{"compound": "LaMn4Ga8", "space_group": "I4/mmm", "method": "PET-OMat-S (machine-learned potential)", "shear modulus (Hill average) [GPa]": 48.92, "Young's modulus (Hill average) [GPa]": 120.5, "elastic constant C11 [GPa]": 147.8, "elastic constant C12 [GPa]": 55.82, "elastic constant C13 [GPa]": 26.32, "elastic constant C33 [GPa]": 161.8}
{"compound": "Bi3SbS6", "space_group": "R-3m", "method": "MACE-MPA-0+D3(BJ) (machine-learned potential)", "shear modulus (Hill average) [GPa]": 16.65, "Young's modulus (Hill average) [GPa]": 42.28, "elastic constant C11 [GPa]": 74.55, "elastic constant C12 [GPa]": 25.95, "elastic constant C13 [GPa]": 19.53, "elastic constant C33 [GPa]": 29.21}
{"compound": "HfWN2", "space_group": "P-6m2", "method": "PET-OMat-S (machine-learned potential)", "shear modulus (Hill average) [GPa]": 190.1, "Young's modulus (Hill average) [GPa]": 472.6, "elastic constant C11 [GPa]": 561.0, "elastic constant C12 [GPa]": 146.6, "elastic constant C13 [GPa]": 185.5, "elastic constant C33 [GPa]": 608.4}
{"compound": "lithium indium oxide (LiInO2)", "space_group": "Cmmm", "method": "SevenNet-l3i5 (machine-learned potential)", "shear modulus (Hill average) [GPa]": 18.76, "Young's modulus (Hill average) [GPa]": 51.64}
{"compound": "Hf2NbCN2", "space_group": "P-3m1", "method": "SevenNet-0 (machine-learned potential)", "shear modulus (Hill average) [GPa]": 96.05, "Young's modulus (Hill average) [GPa]": 260.7, "elastic constant C11 [GPa]": 430.6, "elastic constant C12 [GPa]": 232.8, "elastic constant C13 [GPa]": 253.8, "elastic constant C33 [GPa]": 390.7}
{"compound": "LuIn2Al", "space_group": "P4/mmm", "method": "PW91", "shear modulus (Hill average) [GPa]": 30.21, "Young's modulus (Hill average) [GPa]": 77.76, "elastic constant C11 [GPa]": 102.7, "elastic constant C12 [GPa]": 38.44, "elastic constant C13 [GPa]": 41.46, "elastic constant C33 [GPa]": 99.10}
{"compound": "cesium germanium iodide (CsGeI3)", "space_group": "Pm-3m", "system": "keeping the CsSnI3 lattice", "method": "PBEsol", "shear modulus (Hill average) [GPa]": 7.82, "Young's modulus (Hill average) [GPa]": 18.66, "elastic constant C11 [GPa]": 24.42, "elastic constant C12 [GPa]": 2.96, "elastic constant C44 [GPa]": 6.32}
{"compound": "hcp Au", "space_group": "P63/mmc", "method": "EAM (force field)", "shear modulus (Hill average) [GPa]": 29.36, "Young's modulus (Hill average) [GPa]": 83.24, "energy relative to the fcc structure [meV/atom]": 9.54, "Poisson's ratio (Hill average)": 0.418, "longitudinal speed of sound in a polycrystal [km/s]": 3.270, "transverse speed of sound in a polycrystal [km/s]": 1.229, "measured": "Au (Fm-3m): shear modulus = 28.5 GPa (polycrystal, hard drawn), transverse speed of sound = 1200 m/s (293 K, hard drawn); Au (fcc, Fm-3m): Young's modulus = 78 GPa; Au (phase not stated): Poisson's ratio = 0.42 (298 K, 99.8% purity), longitudinal speed of sound = 3.24 km/s (hard drawn, isotropic)"}